Simulation summary

added Zn atom in a-La2O3, charge state 0, averaged over the lowest-energy site in each cell
functional: DFT (r2SCAN)
remark: this method missed its lab check; a learned potential made the glass; charge or spin leaves the guest in some cells
NN distance around Zn: 1.97 angstrom

Si (space group #227), Zn_i at the core of the vacancy-type Frank partial dislocation, Burgers vector 1/3⟨111⟩, line along ⟨110⟩, fault plane (111), core structure: 5/7 ring, with every atom fourfold, one defect per 15.4 Å of line
functional: DFT (r2SCAN)
nearest-neighbor distance of Zn at the dislocation core, charge state 0: 2.35 angstrom
Löwdin atomic charge of Zn at the dislocation core (defect charge state 0): 1.18 e
distance of the lowest-energy site from the dislocation core centre, charge state 0: 2.2 angstrom
excess Voronoi volume of its most stable site in the clean dislocation core, for charge state 0: 3.7 %